{"compound": "BiRhSr", "space_group": "No. 14", "method": "r2SCAN+rVV10", "Sr 4d PDOS at EF (states/eV/Sr atom)": 0.14, "Rh 4d PDOS at EF (states/eV/Rh atom)": 0.29, "Bi 6s PDOS at EF (states/eV/Bi atom)": 0.022, "Bi 6p PDOS at EF (states/eV/Bi atom)": 0.22}